DFT results

## Cd2Zn3SSe4 in R3m
Stillinger-Weber (force field) results
remark: without LO-TO splitting
highest zone-center phonon: 423 cm-1

## ordered AlP0.4As0.6 in I-4m2, at 1.5 gigapascals
GGA-PBEsol results
remark: without LO-TO splitting
highest zone-center phonon: 448 cm-1

## 1T-hafnium(IV) selenide in P-3m1, shear strain of +3% between the [1-100] and [0001] directions
HSE06+D3 results
remark: without LO-TO splitting
highest zone-center phonon: 228 cm-1

## LaGaSe2 in Pm
MACE-MPA-0 (machine-learned potential) results
remark: without LO-TO splitting
highest zone-center phonon: 199 cm-1

## LaCuP2 in I-4m2
PET-OMat-S (machine-learned potential) results
remark: without LO-TO splitting
highest zone-center phonon: 419 cm-1

## Pb3SnSeTe3 in P4/mmm, +3% biaxial strain in (001), no Poisson relaxation
GFN1-xTB (tight binding) results
remark: without LO-TO splitting
highest zone-center phonon: 181 cm-1

## CsY2TlS4 in P-6m2, using the CsY2TlSe4 cell parameters
rVV10+SOC results
remark: without LO-TO splitting
highest zone-center phonon: 268 cm-1

## HfPt2Ga in P63/mmc, -0.75% biaxial strain in the (11-20) plane
HSE results
remark: without LO-TO splitting
highest zone-center phonon: 233 cm-1